Computed values

| crystal | system | theory | length of the shortest adsorbate-to-surface O-Ti bond [Å] |
|---|---|---|---|
| SiPh(OMe)3 adsorbed on bare TiN(100) | associative (non-dissociative) adsorption at 0.56 nm⁻² | vdW-DF2 | 2.42 |